Crystal & System & Theory & Remark & Segregation energy from a substitutional site in bulk CoSi2 (negative if bound) [eV] \\
\hline
Co on a Si site at the Σ5 (310)[001] symmetric tilt grain boundary of CaF2-type CoSi$_{2}$ & substituting on the most compressed Si site, one antisite atom per 0.89 nm² & DFT (r2SCAN) & not checked against measurements; the antisite atom relaxes over 1 Å off that site & 0.32 \\